According to DFT (PBEsol), MoWPt<sub>4</sub>Co<sub>2</sub> (space group #12) (2 + 2 superlattice) has a density of electronic states g(E) within roughly 0.4 eV on either side of the Fermi level of 0.967 states/eV per atom, a spin polarization ratio near the Fermi energy of -15.09 % and a maximum local spin moment of 0.745 Bohr magnetons. According to DFT (r2SCAN), Hf<sub>3</sub>Zr<sub>3</sub>CN (space group #149) (2 + 2 superlattice) has a density of electronic states g(E) within roughly 0.4 eV on either side of the Fermi level of 0.670 states/eV per atom. At the OFR2 level, inverse Heusler Fe<sub>2</sub>CoSi (space group #216) shows a density of electronic states g(E) within roughly 0.4 eV on either side of the Fermi level of 0.458 states/eV per atom, a spin polarization ratio near the Fermi energy of 30.66 % and a maximum local spin moment of 2.653 Bohr magnetons. According to DFT (r2SCAN), MoCoRhAl3 (space group P4/mmm) (1 + 1 superlattice) has a density of electronic states g(E) within roughly 0.4 eV on either side of the Fermi level of 0.622 states/eV per atom. According to DFT (PBEsol), Y<sub>2</sub>AuMg (space group #225) has a density of electronic states g(E) within roughly 0.4 eV on either side of the Fermi level of 0.936 states/eV per atom. At the DFT (r2SCAN) level, FePd<sub>2</sub>Cu (space group #123) shows a density of electronic states g(E) within roughly 0.4 eV on either side of the Fermi level of 0.561 states/eV per atom, a spin polarization ratio near the Fermi energy of -54.30 % and a maximum local spin moment of 3.421 Bohr magnetons. According to vdW-DF3-opt2, AgCu2I4 (space group P-42m) has a density of electronic states g(E) within roughly 0.4 eV on either side of the Fermi level of 0.774 states/eV per atom. At the DFT (r2SCAN) level, Cd2TeSSe4 (space group C2/m, monoclinic) (superlattice, 2/2 stacking) (remark: doubtful: the k-mesh, or the interpolation on it, may be too coarse) shows a density of electronic states g(E) within roughly 0.4 eV on either side of the Fermi level of 0.132 states/eV per atom. At the vdW-DF3-opt1 level, phi-AgIn2 (space group I4/mcm) shows a density of electronic states g(E) within roughly 0.4 eV on either side of the Fermi level of 0.400 states/eV per atom. At the rev-vdW-DF2 level, Sn2CdGeSeSTe2 (space group Pm) (1 + 1 superlattice) shows a density of electronic states g(E) within roughly 0.4 eV on either side of the Fermi level of 0.194 states/eV per atom. At the vdW-DF-cx level, Ti<sub>3</sub>Ag<sub>3</sub>Pt<sub>2</sub> (space group #166) (2 + 2 superlattice) (remark: doubtful) shows a density of electronic states g(E) within roughly 0.4 eV on either side of the Fermi level of 0.999 states/eV per atom. At the optB86b-vdW level, CdHfPd<sub>2</sub> (space group #225) shows a density of electronic states g(E) within roughly 0.4 eV on either side of the Fermi level of 0.590 states/eV per atom.